Simulation summary

Cl on O's site in amorphous InGaZnO4, Fermi level at the conduction band minimum, against ½Cl2 and ½O2 by HSE06 (relaxed in HSE06) (remark: a learned potential made the glass; not checked against measurements) → σ(E_f) over sites, q = +1 0.67 eV